Calculated properties

Y6MgIn [No. 123] | r2SCAN meta-GGA | shear modulus of elasticity: 24.9 GPa | Young's modulus E: 62.7 GPa | Poisson's ratio ν: 0.26 | calculated density: 4.67 g cm⁻³ | modulus of hydrostatic compression: 43.2 GPa | universal elastic anisotropy (A_U): 0.36
Zr6CrAl2 [No. 189] | r2SCAN meta-GGA | shear modulus of elasticity: 46.7 GPa | Young's modulus E: 120 GPa | Poisson's ratio ν: 0.28 | calculated density: 5.75 g cm⁻³ | modulus of hydrostatic compression: 91.0 GPa | universal elastic anisotropy (A_U): 0.29
BaIrZnIn2 [No. 123] | r2SCAN meta-GGA | shear modulus of elasticity: 33.4 GPa | Young's modulus E: 86.8 GPa | Poisson's ratio ν: 0.30 | calculated density: 7.85 g cm⁻³ | modulus of hydrostatic compression: 71.4 GPa | universal elastic anisotropy (A_U): 4.3
La2NiRh [No. 38] | r2SCAN meta-GGA | shear modulus of elasticity: 17.1 GPa | Young's modulus E: 47.4 GPa | Poisson's ratio ν: 0.38 | calculated density: 7.86 g cm⁻³ | modulus of hydrostatic compression: 67.1 GPa | universal elastic anisotropy (A_U): 1.1
C7H7Ag2BrO8S [P-1] | r2SCAN+rVV10 | shear modulus of elasticity: 8.6 GPa | Young's modulus E: 23.3 GPa | Poisson's ratio ν: 0.36 | calculated density: 3.13 g cm⁻³ | modulus of hydrostatic compression: 23.1 GPa | universal elastic anisotropy (A_U): 8.3
Zr4CoPt [No. 124] | r2SCAN meta-GGA | shear modulus of elasticity: 32.6 GPa | Young's modulus E: 89.4 GPa | Poisson's ratio ν: 0.37 | calculated density: 8.88 g cm⁻³ | modulus of hydrostatic compression: 114 GPa | universal elastic anisotropy (A_U): 1.0
YRhAu2 [No. 123] | r2SCAN meta-GGA | shear modulus of elasticity: 47.1 GPa | Young's modulus E: 127 GPa | Poisson's ratio ν: 0.35 | calculated density: 13.4 g cm⁻³ | modulus of hydrostatic compression: 142 GPa | universal elastic anisotropy (A_U): 1.5
La8SnBi3Te4 [No. 166] | r2SCAN+rVV10 | shear modulus of elasticity: 30.4 GPa | Young's modulus E: 77.2 GPa | Poisson's ratio ν: 0.27 | calculated density: 7.01 g cm⁻³ | modulus of hydrostatic compression: 55.5 GPa | universal elastic anisotropy (A_U): 2.1
SrPd4Si2 [No. 136] | r2SCAN meta-GGA | shear modulus of elasticity: 49.7 GPa | Young's modulus E: 132 GPa | Poisson's ratio ν: 0.33 | calculated density: 7.96 g cm⁻³ | modulus of hydrostatic compression: 131 GPa | universal elastic anisotropy (A_U): 0.58
Li2CuP [No. 194] | r2SCAN meta-GGA | shear modulus of elasticity: 49.7 GPa | Young's modulus E: 119 GPa | Poisson's ratio ν: 0.19 | calculated density: 3.37 g cm⁻³ | modulus of hydrostatic compression: 60.5 GPa | universal elastic anisotropy (A_U): 0.73
MoCr2Si6 [No. 21] | r2SCAN meta-GGA | shear modulus of elasticity: 168 GPa | Young's modulus E: 399 GPa | Poisson's ratio ν: 0.19 | calculated density: 5.56 g cm⁻³ | modulus of hydrostatic compression: 215 GPa | universal elastic anisotropy (A_U): 0.03
Pd6PtAu [P4/mmm] | r2SCAN meta-GGA | shear modulus of elasticity: 52.1 GPa | Young's modulus E: 143 GPa | Poisson's ratio ν: 0.37 | calculated density: 14 g cm⁻³ | modulus of hydrostatic compression: 189 GPa | universal elastic anisotropy (A_U): 0.68
Y2NiPtC [No. 123] | r2SCAN meta-GGA | shear modulus of elasticity: 58.5 GPa | Young's modulus E: 152 GPa | Poisson's ratio ν: 0.30 | calculated density: 8.34 g cm⁻³ | modulus of hydrostatic compression: 127 GPa | universal elastic anisotropy (A_U): 1.1
WO3 [No. 14] | r2SCAN meta-GGA | shear modulus of elasticity: 55.9 GPa | Young's modulus E: 133 GPa | Poisson's ratio ν: 0.19 | calculated density: 7.03 g cm⁻³ | modulus of hydrostatic compression: 68.3 GPa | universal elastic anisotropy (A_U): 0.72; vs experimental value: WO3 (triclinic, P-1): density = 7.16 g/cm³
Sr2Ca2Sb2O [No. 139] | r2SCAN+rVV10 | shear modulus of elasticity: 36.1 GPa | Young's modulus E: 87.7 GPa | Poisson's ratio ν: 0.21 | calculated density: 4.46 g cm⁻³ | modulus of hydrostatic compression: 50.9 GPa | universal elastic anisotropy (A_U): 0.25
MnFe5Co6 [No. 71] | r2SCAN meta-GGA | shear modulus of elasticity: 124 GPa | Young's modulus E: 308 GPa | Poisson's ratio ν: 0.24 | calculated density: 8.27 g cm⁻³ | modulus of hydrostatic compression: 200 GPa | universal elastic anisotropy (A_U): 0.34